Computed values

[DFT-PBE] Dy₃Ni₂Si₃ [Cmcm]: mean atomic volume = 18 Å^3/atom
[DFT-PBEsol] Pd₃Ni₅ [Pm], (001)-plane biaxial strain: +1.2%: mean atomic volume = 12 Å^3/atom